Simulation summary

Q: What does DFT (PBE) give for α-B [R-3m] (+1.2% shear strain between [1-100] and [0001]) (remark: doubtful)?
A: The average electron effective mass is 0.75 m0.
Experimentally, unstrained B (β-rhombohedral, R-3m) has an electron mass of 4.5 m_e.

Task: estimate the GFN1-xTB (tight binding) result for ordered MoS1.5Se0.5 [P21/m] (+0.5% uniaxial strain along [010]) (remark: doubtful: it relaxed to a cell whose proportions differ from the given one's by over 8%).
Answer: average electron effective mass 0.84 m0

Q: What does PBE+D3(BJ) give for In3AlPAs3 [R3m] (+0.75% biaxial strain in the (0001) plane)?
A: The average electron effective mass is 0.03 m0.

Task: estimate the DFT (PBE) result for ScBi2FeO6 [R3] (+3% biaxial strain in the (0001) plane) (remark: doubtful).
Answer: average electron effective mass 3.50 m0

Task: estimate the RPBE result for GaPSe4 [I-4] (-1.2% biaxial strain in the (001) plane).
Answer: average electron effective mass 1.26 m0

Task: estimate the r²SCAN+rVV10 result for RbY2CuS4 [Cmcm].
Answer: average electron effective mass 0.67 m0

Task: estimate the vdW-DF-C09 result for NaBiTi2O6 [P4/mmm].
Answer: average electron effective mass 0.66 m0

Task: estimate the DFT (PBE) result for Hf3Si3N8 [P-6].
Answer: average electron effective mass 0.43 m0

Q: What does DFT (PBEsol) give for GdGaAl2O6 [Cm]?
A: The average electron effective mass is 0.82 m0.

Q: What does revTPSS give for Rh2O3 [R-3c] (+1.5% biaxial strain in the (10-10) plane, other dimensions held) (remark: doubtful)?
A: The average electron effective mass is 2.45 m0.

Q: What does DFT (PBEsol) give for MgLu2TiO6 [P4/mmm] (remark: doubtful)?
A: The average electron effective mass is 0.55 m0.

Q: What does DFT (PBE) give for an ultrathin sheet of PbCdBr4 (+1% biaxial strain in its plane)?
A: The average electron effective mass is 0.54 m0.